DFT results

Sc₈La (I4/mmm) | r²SCAN | formation energy 0.10 eV/atom
Sc3ZrIn (C2/m) | r²SCAN | formation energy -0.23 eV/atom